Computed values

Crystal, Symmetry, Theory, Remark, Mixing enthalpy with respect to P63mc GeS2 and P63mc GeO2 [meV/atom]
monoclinic Ge2SO3, Cm, MACE-MPA-0 (machine-learned potential), doubtful: it includes the strain energy of another functional's geometry, 63.30